At the r2SCAN level, Sc2Zr7N10 in R-3m shows a magnetic moment per atom of 0.00 μB/atom.